fcc La [Fm-3m] by r2SCAN -> net spin moment 0.0 Bohr magnetons per atom
O7Sc2Sn2 [#11] by r2SCAN+rVV10 -> net spin moment 0.0 Bohr magnetons per atom
AuMgZn2 [#139] by PBEsol -> net spin moment 0.0 Bohr magnetons per atom
Nd5Ge3O [P63/mcm] by r2SCAN (remark: 4f moments left out) -> net spin moment 0.0 Bohr magnetons per atom